Crystal, Symmetry, Case, Functional, Remark, Result
BiHgBa, "P6₃/mmc, hexagonal", -, TASK, -, mean density of states in a window of roughly ±0.2 eV centred on EF 0.417 states/eV per atom
Cu₃Ti₂, "P4/nmm, tetragonal", -, MS-PBEl, -, mean density of states in a window of roughly ±0.2 eV centred on EF 0.338 states/eV per atom; spin polarization P close to the Fermi level -2.86 %; maximum atom-resolved spin moment 0.315 μB
CuCo₂W, "I4/mmm, tetragonal", -, LDA (VWN), -, mean density of states in a window of roughly ±0.2 eV centred on EF 0.552 states/eV per atom; average Fermi velocity 3.891 10⁵ m/s
Cr₃Mo₂C₂, "C2/m, monoclinic", +1.2% axial strain in the [100] direction, r2SCAN meta-GGA, "doubtful: the average over energy may be far from the value at the Fermi level itself, and can even change the other way", mean density of states in a window of roughly ±0.2 eV centred on EF 0.645 states/eV per atom
GaBiSe4, Cmmm, -, DFT (PBEsol), -, mean density of states in a window of roughly ±0.2 eV centred on EF 0.817 states/eV per atom
AgTbLa₂, "P4/mmm, tetragonal", -, HSE03, -, mean density of states in a window of roughly ±0.2 eV centred on EF 0.984 states/eV per atom; spin polarization P close to the Fermi level -17.81 %; maximum atom-resolved spin moment 6.601 μB
Au₄Ni, "I4/mmm, tetragonal", -, HSE06 hybrid DFT, -, mean density of states in a window of roughly ±0.2 eV centred on EF 0.324 states/eV per atom
Sn₃Se₂Te₄, "P6̄m2, hexagonal", -, r2SCAN+rVV10, -, mean density of states in a window of roughly ±0.2 eV centred on EF 0.453 states/eV per atom
Mg2Cd3AgCu2, C222, -, AM05, -, mean density of states in a window of roughly ±0.2 eV centred on EF 0.231 states/eV per atom
Au₂Mg₂Ba, "I4/mmm, tetragonal", -0.75% axial strain in the [001] direction, HSE06 hybrid DFT, -, mean density of states in a window of roughly ±0.2 eV centred on EF 0.380 states/eV per atom
Co₂Ag₂In₃Sb₃, "P3m1, trigonal", -2.4% axial strain in the [11̄00] direction, rev-vdW-DF2, -, mean density of states in a window of roughly ±0.2 eV centred on EF 0.597 states/eV per atom; ΔE vs. the undeformed cell 1.832 meV atom⁻¹; longitudinal stress in uniaxial tension (+) or compression (−) -1.273 GPa
V₂WTaC₄, "C2/m, monoclinic", -, r2SCAN meta-GGA, "doubtful: the average over energy may be far from the value at the Fermi level itself, and can even change the other way", mean density of states in a window of roughly ±0.2 eV centred on EF 0.423 states/eV per atom